Calculated properties

Within PET-OMat-S (machine-learned potential), AlInN$_2$ (P3m1, no. 156) (under uniaxial strain of -1.5% in the [0001] direction) is found to have an energy relative to the unstrained cell of 2.293 meV/atom and a uniaxial stress, positive in tension of -3.618 GPa.
Ti$_2$ZrBa$_3$O$_9$ (Pmm2, no. 25) was studied in r²SCAN, where its electron effective mass equals 0.81 electron masses.
sudburyite (PdSb) (P63/mmc) was studied in PBEsol, where its lowest optical phonon at the zone centre (negative if imaginary) equals 84.69 cm⁻¹.
Si$_3$GeSn$_2$ (Imm2, no. 44) (under uniaxial strain of -0.8% in the [001] direction) was studied in r²SCAN, where its lattice constant a equals 4.107 Å, its lattice constant b equals 4.139 Å, its lattice constant c equals 17.55 Å, its density equals 4.389 g/cm³, its mean distance to the nearest neighbour equals 2.478 Å and its shortest distance from Ge to its first shell of neighbours equals 2.442 Å.
GaB$_2$AsSb$_2$ (Imm2, no. 44) was studied in PBEsol0, where its calculated band gap equals 1.7 eV.
rocksalt indium nitride (+1.5% equibiaxial strain in (001)) was studied in PBE (remark: doubtful), where its density of states within about 0.2 eV of the Fermi level equals 0.011 states/eV per atom.
Within PET-OMAD-S+D3(BJ) (machine-learned potential), Al$_3$PAsSb (P3m1, no. 156) (under uniaxial strain of +2% in the [11-20] direction) is found to have a volume of 23 Å³ per atom.
Al$_4$NiPt (I422, no. 97) was studied in LDA, where its density of states within about 0.2 eV of the Fermi level equals 0.401 states/eV per atom.
Ru$_3$VZr$_2$Si$_3$ (Amm2, no. 38) (-4.5% strain along [100], no Poisson relaxation) was studied in PBEsol, where its mean distance to the nearest neighbour equals 2.468 Å, its shortest distance from Zr to its first shell of neighbours equals 2.689 Å and its longest distance from Zr to its first shell of neighbours equals 2.931 Å.
Within PBE, ZrSi$_4$GeN$_8$ (I-4, no. 82) (+1.6% equibiaxial strain in (001)) (remark: doubtful) is found to have a hole mass (harmonic mean over directions) of 2.369 m_e.
Within PBE, Au$_2$Ni$_5$ (C2/m, no. 12) (-2% equibiaxial strain in (001)) is found to have a longest distance from Ni to its first shell of neighbours of 2.749 Å and a strain normal to the (001) plane of 2.642 %.
Nb$_2$TiCN$_2$ (P3m1, no. 156) (under uniaxial strain of +2.4% in the [11-20] direction) was studied in SevenNet-l3i5 (machine-learned potential), where its energy relative to the unstrained cell equals 5.040 meV/atom and its uniaxial stress, positive in tension equals 6.215 GPa.